## (Sr, Ge)-codoped w-GaN with Sr on 12.5% and Ge on 12.5% of cation sites, zero stress, single Ga36Sr6Ge6N48 SQS, homogeneous polarization switching via the nonpolar h-BN-like phase
PBEsol results
remark: the same calculation in r2SCAN+rVV10 missed its lab check; real films switch at far lower fields
Ec (intrinsic, max. path slope, forward): 41.7 MV/cm
Ec (intrinsic, max. path slope, backward): 42.1 MV/cm

## (Zn, Si)-codoped w-GaN with Zn on 16.7% and Si on 16.7% of cation sites, (0001) thin film, in-plane biaxial strain +2%, one Ga32Zn8Si8N48 quasirandom supercell, homogeneous ferroelectric switching along the path through the planar h-BN-like configuration
r²SCAN+rVV10 results
remark: this method missed its lab check; real films switch at far lower fields
Ec (intrinsic, max. path slope, forward): 39.6 MV/cm
Ec (intrinsic, max. path slope, backward): 40.0 MV/cm

## polar o-HfO2 co-doped on the cation sublattice with Si (6.25%) and Sn (6.25%), zero external stress, single Hf28Si2Sn2O64 SQS cell, concerted ferroelectric switching via tetragonal geometry
r2SCAN results
remark: the same calculation in r2SCAN+rVV10 missed its lab check; the polar phase is strongly distorted; the tetragonal structure is distorted; real films switch at far lower fields
Ec (intrinsic, max. path slope, forward): 28.7 MV/cm
Ec (intrinsic, max. path slope, backward): 15.2 MV/cm

## polar orthorhombic (Pca21) ZrO2 with La on 6.25% of the cation sites and F on 3.12% of the anion sites, stress-free, one quasi-random Zr30La2O62F2 cell, uniform polarization reversal through the tetragonal structure
PBEsol results
remark: the same calculation in r2SCAN+rVV10 missed its lab check; real films switch at far lower fields
Ec (intrinsic, max. path slope, forward): 7.8 MV/cm
Ec (intrinsic, max. path slope, backward): 7.3 MV/cm

## polar o-ZrO2 co-doped on the cation sublattice with Ba (3.12%) and Mo (3.12%), zero pressure, single Zr30BaMoO64 SQS realization, uniform (no nucleation or domain walls) switching via Pbcm with through-plane O displacement past the cations
r²SCAN+rVV10 results
remark: this method missed its lab check; real films switch at far lower fields
Ec (intrinsic, max. path slope, forward): 13.1 MV/cm
Ec (intrinsic, max. path slope, backward): 14.3 MV/cm

## (Mg, Zr)-codoped w-AlN with Mg on 16.7% and Zr on 16.7% of cation sites, (0001) thin film, in-plane biaxial strain +2%, one Al32Mg8Zr8N48 quasirandom supercell, homogeneous ferroelectric switching along the path through the planar h-BN-like configuration
r2SCAN results
remark: the same calculation in r2SCAN+rVV10 missed its lab check; real films switch at far lower fields
Ec (intrinsic, max. path slope, forward): 16.6 MV/cm
Ec (intrinsic, max. path slope, backward): 15.9 MV/cm

## (Zn, W)-codoped w-GaN with Zn on 12.5% and W on 4.17% of cation sites, zero stress, single Ga40Zn6W2N48 SQS, homogeneous polarization switching via the nonpolar h-BN-like phase
LDA results
remark: the same calculation in r2SCAN+rVV10 missed its lab check; real films switch at far lower fields
Ec (intrinsic, max. path slope, forward): 30.5 MV/cm
Ec (intrinsic, max. path slope, backward): 31.0 MV/cm

## polar o-ZrO2 co-doped on the cation sublattice with Sc (3.12%) and V (3.12%), stress-free, one SQS (Zr30ScVO64), homogeneous switching, polar layers become spacers and spacers become polar
LDA results
remark: the same calculation in r2SCAN+rVV10 missed its lab check; real films switch at far lower fields
Ec (intrinsic, max. path slope, forward): 8.8 MV/cm
Ec (intrinsic, max. path slope, backward): 8.8 MV/cm

## zirconium-doped wurtzite Al0.75Sc0.25N (6.25% of the cation sites) with 2.08% compensating cation vacancies, (0001) thin film, in-plane biaxial strain 0%, one Al32Sc12Zr3N48 quasirandom supercell, homogeneous ferroelectric switching along the path through the planar h-BN-like configuration
r2SCAN results
remark: the same calculation in r2SCAN+rVV10 missed its lab check; real films switch at far lower fields
Ec (intrinsic, max. path slope, forward): 21.0 MV/cm
Ec (intrinsic, max. path slope, backward): 20.5 MV/cm

## polar orthorhombic (Pca21) ZrO2 with Nd on 6.25% of the cation sites and compensating vacancies on 1.56% of the O sites, (001) layer under equibiaxial strain of +2%, one Zr30Nd2O63 special quasi-random cell, domain-wall-free switching through Pbcm with oxygen displaced across the cation layers
r²SCAN+rVV10 results
remark: this method missed its lab check; real films switch at far lower fields
Ec (intrinsic, max. path slope, forward): 14.0 MV/cm
Ec (intrinsic, max. path slope, backward): 13.5 MV/cm

## polar o-HfO2 co-doped on the cation sublattice with Sc (6.25%) and Mo (3.12%), zero pressure, single Hf29Sc2MoO64 SQS realization, uniform (no nucleation or domain walls) switching via Pbcm with through-plane O displacement past the cations
r2SCAN results
remark: the same calculation in r2SCAN+rVV10 missed its lab check; real films switch at far lower fields
Ec (intrinsic, max. path slope, forward): 18.4 MV/cm
Ec (intrinsic, max. path slope, backward): 18.3 MV/cm

## polar orthorhombic (Pca21) HfO2 with Sr on 3.12% of the cation sites and compensating vacancies on 1.56% of the O sites, (001)-oriented film at +2% epitaxial strain, biaxial, one Hf31SrO63 special quasirandom structure, uniform switching in which polar layers become spacers and vice versa
LDA results
remark: the same calculation in r2SCAN+rVV10 missed its lab check; real films switch at far lower fields
Ec (intrinsic, max. path slope, forward): 20.5 MV/cm
Ec (intrinsic, max. path slope, backward): 16.0 MV/cm

## polar orthorhombic HfO2 (No. 29) with Y on 12.5% of cation sites, filling adjacent cation planes perpendicular to the b axis one after another, and compensating vacancies on 3.12% of O sites, polarization flipped uniformly in a stress-free Hf28Y4O62 cell, Pbcm route with oxygen moving to the other side of the cation planes
LDA results
remark: the same calculation in r2SCAN+rVV10 missed its lab check; real films switch at far lower fields
Ec (intrinsic, max. path slope, forward): 18.7 MV/cm
Ec (intrinsic, max. path slope, backward): 19.9 MV/cm

## polar orthorhombic (Pca21) Hf0.75Zr0.25O2 with Ti on 6.25% of the cation sites, stress-free, one quasi-random Hf23Zr7Ti2O64 cell, uniform polarization reversal with oxygen crossing the cation planes, through Pbcm
PBEsol results
remark: the same calculation in r2SCAN+rVV10 missed its lab check; real films switch at far lower fields
Ec (intrinsic, max. path slope, forward): 16.3 MV/cm
Ec (intrinsic, max. path slope, backward): 16.2 MV/cm

## wz-Al0.75Sc0.25N with O impurities on 6.25% of anion lattice sites, compensated by vacancies on 2.08% of cation lattice sites, (0001) thin film, in-plane biaxial strain +2%, one Al35Sc12N45O3 quasirandom supercell, homogeneous ferroelectric switching along the path through the planar h-BN-like configuration
PBEsol results
remark: the same calculation in r2SCAN+rVV10 missed its lab check; real films switch at far lower fields
Ec (intrinsic, max. path slope, forward): 15.6 MV/cm
Ec (intrinsic, max. path slope, backward): 14.3 MV/cm

## polar orthorhombic Hf0.5Zr0.5O2 (Pca2₁) with N on 3.12% of anion sites, charge-compensated by vacancies on 1.56% of O sites, (001)-oriented film at -2% epitaxial strain, biaxial, one Hf16Zr16O61N2 special quasirandom structure, uniform switching in which polar layers become spacers and vice versa
r²SCAN+rVV10 results
remark: this method missed its lab check; real films switch at far lower fields
Ec (intrinsic, max. path slope, forward): 12.4 MV/cm
Ec (intrinsic, max. path slope, backward): 9.0 MV/cm